At the r2SCAN+rVV10 level, a surface O atom (bonded to 2 H and 2 La; donating an H bond to Cl, donating an H bond to O; 0.2 Å above the adsorbate-free surface's top heavy atom) beside intact adsorbed HfCl4 on hydroxylated hexagonal La2O3(0001), with 10.0 OH per nm² (coverage 0.83 per nm²) (remark: one of several forms of this termination; the surface is metastable, as it has a lower form; a bond of the surface opens) shows a minimum O–H bond length of 0.97 angstrom, a maximum bond distance r_max(O–H) of 1.03 angstrom, a minimum O–La bond length of 2.55 angstrom, a maximum bond distance r_max(O–La) of 2.80 angstrom, a hydrogen-bond distance from the donated H to the O acceptor of 1.50 angstrom and a hydrogen-bond distance from the donated H to the Cl acceptor of 2.18 angstrom.

At the r2SCAN+rVV10 level, a surface O atom (bonded to 2 H and Hf; donating an H bond to Cl, donating an H bond to O; 2.8 Å below the adsorbate-free surface's top heavy atom) beside reacted WCl6 (split into Cl5W (on Hf and O) and Cl (on Hf)) on a-HfO2 with OH coverage of 6.7 nm⁻² (coverage = 0.84/nm2) (remark: one small patch, and a learned potential made the glass; other products may be lower) shows a minimum O–H bond length of 0.97 angstrom, a maximum bond distance r_max(O–H) of 0.99 angstrom, a length of the O–Hf bond of 2.37 angstrom, a hydrogen-bond distance from the donated H to the O acceptor of 1.85 angstrom and a hydrogen-bond distance from the donated H to the Cl acceptor of 2.51 angstrom.